First-principles data

La3In7 in Cmmm was studied in r2SCAN meta-GGA, where its absorption cross section per unit volume of a small sphere in water from 400 to 700 nm equals 17 μm²/μm³ and its absorption cross section per unit volume of a small sphere in water from 700 to 1350 nm equals 3.3 μm²/μm³.